compound	space group	functional	result
PtPd$_{8}$Ca$_{2}$Sr	R$\bar{3}$m, no. 166	r2SCAN	Bader volume averaged over Sr sites 17.8 Å^3; Bader volume averaged over Ca sites 13.2 Å^3; Bader volume averaged over Pd sites 19.5 Å^3; Bader volume averaged over Pt sites 22.9 Å^3
Sn$_{2}$GeI$_{6}$	P$\bar{3}$1m, no. 162	r²SCAN+rVV10	Bader volume averaged over Sn sites 24.9 Å^3; Bader volume averaged over Ge sites 19.6 Å^3; Bader volume averaged over I sites 46.8 Å^3
Pt$_{4}$RhRu$_{4}$	I4/mmm, no. 139	r2SCAN	Bader volume averaged over Ru sites 13.0 Å^3; Bader volume averaged over Rh sites 13.9 Å^3; Bader volume averaged over Pt sites 15.7 Å^3
MoTl$_{2}$RbCl$_{8}$	P2/m, no. 10	r²SCAN+U+rVV10	Bader volume averaged over Rb sites 27.5 Å^3; Bader volume averaged over Tl sites 25.1 Å^3; Bader volume averaged over Mo sites 13.4 Å^3; Bader volume averaged over Cl sites 30.3 Å^3